{"compound": "amorphous HfO2 on amorphous In2O3", "system": "Hf atom (bonded to 6 O at 2.03 to 2.12 Å; 2.8 Å into the amorphous HfO2 from the interface) in a stack", "method": "hybrid DFT (HSE06)", "remark": "one small model of the interface", "ground-state IAO charge of Hf [e]": 1.49}
{"compound": "a-HfO₂ on a-InGaZn₄O₇", "system": "Hf atom (bonded to 6 O at 2.00 to 2.17 Å; 5.7 Å into the amorphous HfO2 from the interface) in a stack", "method": "hybrid DFT (HSE06)", "remark": "one small model of the interface", "ground-state IAO charge of Hf [e]": 1.55}
{"compound": "monoclinic HfO2(001) on amorphous SiO2", "system": "Hf atom (bonded to 7 O at 2.05 to 2.23 Å; 6.3 Å into the monoclinic HfO2 from the interface) in a stack", "method": "hybrid DFT (HSE06)", "remark": "one small model of the interface", "ground-state IAO charge of Hf [e]": 1.54}
{"compound": "a-HfO₂/1L-MoS₂ heterostructure", "system": "Hf atom (bonded to 6 O at 2.02 to 2.46 Å; 2.1 Å from the defect's centre; 2.0 Å into the amorphous HfO2 from the interface) at an O dangling bond (backed by one Hf) (charge -1; 2.0 Å into the amorphous HfO2 from the interface) in a stack", "method": "HSE06 on HSE06+D3(BJ) geometries", "remark": "one small model of the interface", "ground-state IAO charge of Hf [e]": 1.57}
{"compound": "a-HfO₂ on a-Al₂O₃", "system": "Hf atom (bonded to 7 O at 2.06 to 2.27 Å; 5.8 Å into the amorphous HfO2 from the interface) in a stack", "method": "hybrid DFT (HSE06)", "remark": "one small model of the interface", "ground-state IAO charge of Hf [e]": 1.60}
{"compound": "a-HfO₂ on a-In₃GaZn₂O₈", "system": "Hf atom (bonded to 7 O at 2.03 to 2.22 Å; 2.1 Å from the defect's centre; 6.1 Å into the amorphous HfO2 from the interface) at an O vacancy (charge +2; 4.4 Å into the amorphous HfO2 from the interface) in a stack", "method": "hybrid DFT (HSE06)", "remark": "one small model of the interface; includes a wider rearrangement of the stack; atoms move off their sites; the defect has rebonded away from its first site", "ground-state IAO charge of Hf [e]": 1.54}
{"compound": "orthorhombic Hf0.5Zr0.5O2(100) on amorphous SiO2", "system": "Hf atom (bonded to 6 O at 2.04 to 2.30 Å; 0.9 Å into the orthorhombic Hf0.5Zr0.5O2 from the interface) in a stack", "method": "hybrid DFT (HSE06)", "remark": "one small model of the interface; the alloy is an ordered stand-in", "ground-state IAO charge of Hf [e]": 1.65}